Simulation summary

A Si_i center in diamond cubic silicon (charge -1, C2v symmetry, atom: the defect's Si, with 5 Si as neighbours) was studied in DFT (r2SCAN), where its highest single-atom vibrational wavenumber with all other atoms frozen equals 380 cm-1, its ν̃_E (intermediate-stiffness axis, all other atoms fixed) equals 245 cm-1 and its lowest principal Einstein frequency of the atom with the rest of the lattice held fixed equals 217 cm-1.